Ti2V2C3 (space group R3m), -1% biaxial strain in the (0001) plane by PET-OMat-S (machine-learned potential) → strain energy Es 2.788 meV per atom, direction-averaged in-plane stress σip (positive for tension) -4.234 GPa
Mn2AgAl3 (space group P4/mmm, no. 123), uniaxial strain ∥ [001]: -4.5%, transverse dimensions constant by DFT-PBEsol (remark: doubtful) → strain energy Es 11.62 meV per atom
Rb2PdH6 (space group Fm-3m), +1% biaxial strain in the (001) plane, other dimensions held by LDA+SOC → strain energy Es 0.396 meV per atom, direction-averaged in-plane stress σip (positive for tension) 0.395 GPa
W4BC (space group P2/c), +1.5% biaxial strain in the (100) plane by CHGNet 0.3.0 (machine-learned potential) → strain energy Es 2.978 meV per atom, direction-averaged in-plane stress σip (positive for tension) 2.483 GPa
SnS (space group P21/m, no. 11), +3% biaxial strain parallel to (010), zero out-of-plane strain by DFT (r2SCAN) → strain energy Es 5.584 meV per atom, direction-averaged in-plane stress σip (positive for tension) 1.138 GPa
Cu6GaSb (space group Pmm2, no. 25), shear strain of +2.25% between the [001] and [100] directions by PET-OMat-S (machine-learned potential) → strain energy Es 1.075 meV per atom, shear stress 1.109 GPa
MoCoNi2Si5 (space group Imm2, no. 44), -1% biaxial strain parallel to (100) by PET-OMat-S (machine-learned potential) → strain energy Es 2.097 meV per atom, direction-averaged in-plane stress σip (positive for tension) -2.403 GPa
C16H24Cl2N2O4 (space group P-1, no. 2), -2% biaxial strain parallel to (001) by PET-OMAD-S+D3(BJ) (machine-learned potential) → strain energy Es 0.365 meV per atom, direction-averaged in-plane stress σip (positive for tension) -0.376 GPa
Ga3AlAs3Sb (space group R3m, no. 160), -2.4% biaxial strain parallel to (0001) by GFN1-xTB (tight binding) → strain energy Es 10.95 meV per atom, direction-averaged in-plane stress σip (positive for tension) -3.083 GPa
LiYTi2O6 (space group R3), +0.5% uniaxial strain along [11-20] by DFT (r2SCAN) → strain energy Es 0.146 meV per atom, uniaxial normal stress (compression negative) 0.954 GPa
CrRuP (space group Pnma), +2.4% biaxial strain in the (001) plane, other dimensions held by DFT (r2SCAN) (remark: doubtful) → strain energy Es 18.07 meV per atom
Nb2Os3Sn2 (space group R3m, no. 160), uniaxial strain ε = -3% along [0001] by DFT-PBEsol → strain energy Es 14.12 meV per atom, uniaxial normal stress (compression negative) -8.703 GPa